Simulation summary

Calculations on S-decorated O vacancy near the interface of amorphous SiO2 on amorphous InGaZnO4 (6.4 Å into the a-InGaZnO4 from interface 1) with r2SCAN meta-GGA (remark: one site in one model; a metastable level in HSE06; the glass itself may hold the carrier; the same calculation in HSE06 missed its lab check) yield a transition level above valence band of amorphous InGaZnO4 (+1/0) of 0.12 eV.
With r2SCAN meta-GGA, we obtain for near-interface N_O in an a-Al2O3/a-InGaZnO4 stack (6.6 Å into the a-InGaZnO4 from interface 2) (remark: one site in one model; a metastable level in HSE06; the glass itself may hold the carrier; includes a wider rearrangement of the stack; an unsure charge correction; the same calculation in HSE06 missed its lab check) a transition level above valence band of amorphous InGaZnO4 (+5/+4) of 1.14 eV.